Computed values

r²SCAN+SOC gives the (0001) surface of WCuAl (space group P3112) (10.6 Å film) a theoretical band-gap energy of 0.0 eV. optPBE-vdW predicts that Fe3Ga2Si4 (space group Cmcm) (remark: doubtful: it includes the strain energy of another functional's geometry) has an enthalpy of formation of -0.2 eV atom⁻¹. DFT (LDA) predicts that Ga_In in Ag3In (space group I4/mmm) (dopant: Ga, 20%) (remark: doubtful: the k-mesh, or the interpolation on it, may be too coarse) has an electronic density of states near the Fermi level (within about 0.4 eV) of 0.284 states/eV per atom. When MgTe (P63mc) is measured, the band gap is 3.49 eV (β, wurtzite, direct). B3LYP predicts that wurtzite magnesium telluride (space group P6_3mc) has a theoretical largest energy gap near the Fermi level of 3.804 eV and a theoretical HOMO-LUMO energy gap ΔEHL of 3.804 eV.